First-principles data

Compound & Theory & Remark & Result \\
\hline
P-6m2 TaN(10-11) on P21/m In6S7(001) & r2SCAN+rVV10 & this method failed a lab check: work of separation & interfacial work of separation 2.90 J m⁻² \\
orthorhombic BaAg2(011)/cubic Ni3Ge(100) & r2SCAN+rVV10 & - & interfacial work of separation 2.43 J m⁻²; shortest interatomic distance across the interface 2.55 angstrom; contact potential -2.76 eV \\
Ag(111) coating on RhSi(001) (FeSi structure) & r2SCAN+rVV10 & - & interfacial work of separation 2.11 J m⁻²; adhesion work (no more than twice the surface energy of the metal) 2.11 J m⁻²; wetting angle θ 45 °; interfacial separation 2.19 angstrom \\
R-3m RbLaO2(0001) on Fm-3m Cs2TeBr6(111) & r2SCAN+rVV10 & - & interfacial work of separation 0.29 J m⁻²; shortest interatomic distance across the interface 3.50 angstrom; interfacial dipole energy -2.00 eV \\